DFT results

Crystal  System  Theory  Remark  Net Ru growth per cycle (200 °C) [atoms/nm²]
thermal atomic layer deposition of Ru on Ru(10-15) using CpRu(CO)2Et and HCOOH  doses: 10 Pa for 2 s then 100 Pa for 10 s, with 5 s purges  a mean-field microkinetic model on optB88-vdW//rev-vdW-DF2 (worse than guessing on published processes)  this model missed its lab check; every site acts as a step edge in the model; the precursor already loosens a ligand as it lands; the model has no sink for the precursor's carbon, so any that stays limits growth; no growth of Ru; that may be false, as this functional puts deposition too far uphill  0.00